At the MEAM (force field) level, NiFe in Cmmm shows a frequency of the lowest Γ-point optical mode (negative values denote imaginary frequencies) of 168.7 cm-1.
According to DFT (PBEsol), K₃Ta₂AsO₉ in P3̄m1, #164 has a volume per atom of 11.8 Å3/atom.
At the HSE06 hybrid DFT level, BaCa₅HfO₈ in Immm, #71 shows a calculated bandgap of 5.05 eV.
At the rSCAN level, Ba₂TaSnO₆ in P4/mmm, #123 shows a DOS near EF (about ±0.2 eV) of 0.099 states/eV per atom.
According to r2SCAN meta-GGA, Ti₄In₂CO in P3̄m1, #164 has a volume per atom of 14.7 Å3/atom.
At the MACE-MPA-0+D3(BJ) (machine-learned potential) level, Li₂Tl₂STeSe₂ in P1, #1 shows a volume per atom of 26.9 Å3/atom.
According to r2SCAN meta-GGA, NbW2 in C2/m has a ⟨dNN⟩ (Nb site, 8-fold coordination) of 2.788 Å.
At the SevenNet-l3i5 (machine-learned potential) level, SnCd₃SSe₃ in R3m, #160 (at a pressure of 1.5 GPa) shows a volume per atom of 23.4 Å3/atom.
According to HISS, Nb₄Ta₃Mo₂ in P3̄m1, #164 has a volume per atom of 17.3 Å3/atom.
At the DFT-LDA level, Hf₂O in P3̄m1, #164 shows a volume per atom of 14.4 Å3/atom.
At the r2SCAN meta-GGA level, CaLaAuZn in F4̄3m, #216 (remark: without LO-TO splitting) shows a highest optical phonon frequency at Γ of 171 cm-1.
At the DFT (PBEsol) level, Hf₂GaSb₃ in P4̄m2, #115 (at a pressure of 4.5 GPa) (remark: without LO-TO splitting) shows a highest optical phonon frequency at Γ of 218 cm-1.